Simulation summary

Al in #225, W_Al-O_i pair, 108-site cell, 5.23 Å separation, no common host neighbours, O with 4 Al neighbours
functional: RPBE on rescaled r2SCAN geometries
remark: not checked against measurements; may not be converged with the k-mesh
pair binding energy (positive when binding is favorable): 0.041 eV

Ru in #194, interstitial nitrogen atom paired with a substitutional phosphorus atom on the ruthenium site, supercell with 96 lattice sites
functional: RPBE on rescaled r2SCAN geometries
remark: not checked against measurements; the interaction reaches far, so further shells and periodic images may matter
binding energy (most stable structure identified, positive for attraction and negative for repulsion): 1.082 eV

Mo in Im-3m, B-N pair (interstitial B and interstitial N), 108-site supercell, 3.66 Å apart, sharing 1 host neighbour, B beside 6 Mo, N beside 6 Mo
functional: RPBE on rescaled r2SCAN geometries
remark: not checked against measurements; the interaction reaches far, so further shells and periodic images may matter
pair binding energy (positive when binding is favorable): 0.392 eV

single Cr atom on suspended pristine single-layer 1H-MoS<sub>2</sub>, 4% biaxial tension applied
functional: r2SCAN+rVV10
remark: this method missed its lab check
binding energy at the most stable site, relative to the free atom (positive = bound): 1.86 eV
transition-state energy for penetration relative to the free atom: -0.09 eV
energy change on moving one Cr atom from the bulk to its most stable site: 1.89 eV
saddle-point energy for Cr permeation through the sheet, relative to bulk Cr: 3.66 eV

Rh in Fm-3m, Ti-H pair (Ti on Rh's site and interstitial H), 108-site supercell
functional: r²SCAN
remark: not checked against measurements
binding energy (most stable structure identified, positive for attraction and negative for repulsion): 0.043 eV

one H atom on free-standing graphene with a trivacancy
functional: rev-vdW-DF2 on r2SCAN+rVV10 geometries
remark: barely checked against measurements
binding energy at the most stable site (relative to the free atom, positive if bound): 5.08 eV
adsorption energy referenced to ½ H<sub>2</sub>, at the deepest site: -2.65 eV
energy of the most stable site referenced to the pristine-sheet adatom: -4.13 eV

AlRu in #221, C–C interstitial–interstitial complex, CsCl structure type, 108-site supercell model, r = 3.64 Å, 1 common host neighbor, both C atoms next to 2 Al and 4 Ru
functional: PBEsol on rescaled r2SCAN geometries
remark: not checked against measurements
pair binding energy (positive when binding is favorable): -0.143 eV

one Zr atom on free-standing pristine monolayer 1T-PtSe2
functional: r2SCAN+rVV10
remark: this method missed its lab check; at its deepest site the atom has taken the place of one Pt, which it pushed off
binding energy at the most stable site, relative to the free atom (positive = bound): 7.23 eV
energy change on moving one Zr atom from the bulk to its most stable site: -1.28 eV